DFT results

[rev-vdW-DF2] SiClCH3 adsorbed on the Ni/Si-terminated NiSi(111) surface: shortest Si(adsorbate)–Si(surface) bond length = 2.37 Å, C–H bond length in the adsorbate = 1.10 Å, C–Si bond length in the adsorbate = 1.88 Å, Si–Cl bond length in the adsorbate = 2.10 Å
[PBEsol (partly with r²SCAN force constants) + T-matrix and Boltzmann transport] cubic BAs (space group F-43m), interstitial Mg, charge +2, no free-carrier scattering, 1e20 defects/cm³ (remark: the same calculation in r2SCAN missed its lab check on dopants that give free carriers; from a small supercell, whose images affect the defect strongly): average phonon-defect scattering rate at 1.5 THz due to force-constant changes only = 0.12 ns⁻¹, average phonon-defect scattering rate at 2 THz due to force-constant changes only = 0.41 ns⁻¹, average phonon-defect scattering rate at 3 THz due to force-constant changes only = 2.8 ns⁻¹, average phonon-defect scattering rate at 4 THz due to force-constant changes only = 21 ns⁻¹, average phonon-defect scattering rate at 6 THz due to force-constant changes only = 100 ns⁻¹, average phonon-defect scattering rate at 8 THz due to force-constant changes only = 73 ns⁻¹